Calculated properties

Formula  System  Theory  Remark  Result
otherwise H-covered Si(110)  band of the twist of SiH2 bonded to Cl and Ge (one mode per cell) at the reacting site before the step SiH2Cl* → SiH* + HCl(g) (at two bonded surface atoms (Ge-SiH2Cl and Ge-H)), 1.3 nm² cell  r2SCAN+rVV10  not checked against measurements; this method's intensities are noisy on Si and Ge, and weak ones by twofold or more  IR intensity per cell with the field normal to the surface 0.0 km/mol
β-Si3N4(0001) with 6.0 NH2 and 6.0 NH per nm²  band of the N-H stretch of hydrogen-bonded NH2 bonded to two Si (the lower in wavenumber of 2 such; one mode per cell) at the reacting site before the step N-MoCl4* + NH3 → N-MoCl3(NH2)* + HCl (earlier: MoCl5 binds at N-H and loses Cl as HCl; one surface proton had also moved), 1.5 nm² cell  PBEsol  not checked against measurements  IR intensity per cell with the field normal to the surface 15 km/mol
NH$_2$/H-terminated AlN(10$\bar{1}$0) (one NH$_2$ on each surface Al, one H on each surface N)  band of the rock of NH2 bonded to Al (mixed with the wag of NH2 bonded to Al; the higher in wavenumber of 2 such; one mode per cell) at the reacting site after the step N-H* + HfCl4 → N-HfCl3* + HCl, cell area 0.9 nm²  rev-vdW-DF2  not checked against measurements; the product may have lower forms  IR intensity per cell with the field normal to the surface 1.6 km/mol
hydroxylated α-Al$_2$O$_3$(0001) surface with 15.3 bridging OH groups per nm²  band of the rock of SiH3 bonded to O (the lower in wavenumber of 2 such; one mode per cell) at the reacting site after the step O-H* + SiH3(NSi2H6) → O-SiH3* + disilazane, cell area 1.4 nm²  PBEsol  not checked against measurements; the product may have lower forms  IR intensity per cell with the field normal to the surface 0.1 km/mol
SiO$_2$ (amorphous, surface OH: 4.1 nm⁻²)  band of the bend of OH bonded to Si (mixed with the Si-O stretch of OH bonded to Si; motion of the slab's own bonds; the 4th highest in wavenumber of 4 such; 3 modes per cell), cell area 1.5 nm²  rev-vdW-DF2  not checked against measurements; one small patch, and a learned potential made the glass; less sure, as it couples to atoms that were held  IR intensity per cell with the field normal to the surface 120 km/mol
hydrogen-terminated germanium (100)-(2×1) with one hydrogen atom at each end of every dimer  band of the rock of CH3 bonded to C (mixed with the rock of CH3 bonded to N; the highest in wavenumber of 4 such; 3 modes per cell) at the reacting site after the step Ge-H* + Hf(NEtMe)4 → Ge-Hf(NEtMe)3* + HNEtMe, cell area 1.3 nm²  PBEsol  not checked against measurements; the product may have lower forms; rough, from few k-points  absolute IR intensity A per cell (E ∥ surface, both directions summed) 9.0 km/mol
hydroxylated m-HfO$_2$(001) with 7.6 bridging OH/nm²  band of the bend of OH bonded to two Hf (the highest in wavenumber of 3 such; 3 modes per cell) at the reacting site before the step O-H* + HfCl4 → O-HfCl3* + HCl, cell area 1.1 nm²  PBEsol  not checked against measurements  IR intensity per cell with the field normal to the surface 2.1 km/mol